With SOGGA, we obtain for Ba$_{2}$Mg$_{2}$O$_{2}$SeTe (P3m1, trigonal) an ε$_{∞}$ (isotropic average) of 4.780, a polarization-averaged long-wavelength refractive index of 2.186 and an optical birefringence (extraordinary minus ordinary) of -0.145.

With r2SCAN, we obtain for Mg$_{2}$AgAlS$_{4}$ (I-42m, tetragonal) an ε$_{∞}$ (isotropic average) of 4.439, a polarization-averaged long-wavelength refractive index of 2.107 and an optical birefringence (extraordinary minus ordinary) of -0.058.

Calculations on CaAlTaO5 (C2/c) with r2SCAN yield an ε$_{∞}$ (isotropic average) of 3.664 and a polarization-averaged long-wavelength refractive index of 1.914.

Calculations on Zn$_{4}$O$_{3}$S (I-42m, tetragonal) (under an applied pressure of 12 GPa) with PBEsol (remark: doubtful) yield an ε$_{∞}$ (isotropic average) of 5.633 and a polarization-averaged long-wavelength refractive index of 2.373.

With PBEsol, we obtain for MgCdSeS (Pc) an ε$_{∞}$ (isotropic average) of 5.889 and a polarization-averaged long-wavelength refractive index of 2.427.

With PBEsol, we obtain for PbHg2TeSSe (P2_1) (remark: doubtful) an ε$_{∞}$ (isotropic average) of 11.33 and a polarization-averaged long-wavelength refractive index of 3.365.

Calculations on Li$_{2}$TlGaTe$_{4}$ (I-4, tetragonal) with PBEsol (remark: doubtful) yield an ε$_{∞}$ (isotropic average) of 8.945 and a polarization-averaged long-wavelength refractive index of 2.991.

Calculations on Cs$_{3}$KLi$_{2}$P$_{2}$ (Pm, monoclinic) with SOGGA11 yield an ε$_{∞}$ (isotropic average) of 4.970 and a polarization-averaged long-wavelength refractive index of 2.229.

Calculations on RbScTe$_{2}$ (P6$_{3}$/mmc, hexagonal) with PBEsol (remark: doubtful) yield an ε$_{∞}$ (isotropic average) of 8.480, a κ$_{l}$,avg (300 K) of 2.490 W/(m K), a lattice thermal conductivity perpendicular to the c axis at 300 K of 2.728 W/(m K), a lattice thermal conductivity parallel to c (300 K) of 2.013 W/(m K), a mean phonon thermal conductivity κ$_{ph}$ at 300 K, excluding phonon-isotope scattering of 2.518 W/(m K) and a polarization-averaged long-wavelength refractive index of 2.912.

With r2SCAN, we obtain for Al$_{4}$Si$_{4}$AsP$_{3}$ (Cm, monoclinic) an ε$_{∞}$ (isotropic average) of 9.112 and a polarization-averaged long-wavelength refractive index of 3.019.

With PBEsol, we obtain for Fr$_{2}$AsOF$_{5}$ (I4mm, tetragonal) an ε$_{∞}$ (isotropic average) of 2.287, a polarization-averaged long-wavelength refractive index of 1.512 and an optical birefringence (extraordinary minus ordinary) of 0.002.

With r²SCAN+D3(BJ)-ATM, we obtain for Sr$_{2}$TlTaO$_{6}$ (Fm-3m, cubic) an ε$_{∞}$ (isotropic average) of 4.458, a polarization-averaged long-wavelength refractive index of 2.111 and an optical birefringence (extraordinary minus ordinary) of 0.000.

With r2SCAN, we obtain for NaPS$_{2}$ (Cc, monoclinic) an ε$_{∞}$ (isotropic average) of 4.612 and a polarization-averaged long-wavelength refractive index of 2.148.

Calculations on InAl$_{2}$P$_{2}$Sb (I-4m2, tetragonal) with PBEsol (remark: doubtful) yield an ε$_{∞}$ (isotropic average) of 10.68 and a polarization-averaged long-wavelength refractive index of 3.268.

With AK13, we obtain for NaAlSbH (R3m, rhombohedral) an ε$_{∞}$ (isotropic average) of 5.522, a polarization-averaged long-wavelength refractive index of 2.350 and an optical birefringence (extraordinary minus ordinary) of -0.686.

With PBEsol, we obtain for LiAg$_{2}$NbSeS$_{3}$ (Cm, monoclinic) an ε$_{∞}$ (isotropic average) of 4.656 and a polarization-averaged long-wavelength refractive index of 2.158.